Calculated properties

1. BeGeP2 in Fdd2: GW (G₀W₀@r2SCAN) median optical transition energy 5.498 eV
2. Ir4BiSb3Se4 in R3: HSEsol median optical transition energy 3.959 eV